First-principles data

PBEsol gives orthorhombic CdMg₂CaTe₃Se in Immm, #71 (remark: doubtful: the cell and its end members may not have kept one structure) a mixing enthalpy with respect to I4/mmm CaMg₂CdSe₄ and I4/mmm CaMg₂CdTe₄ of 10.76 meV per atom.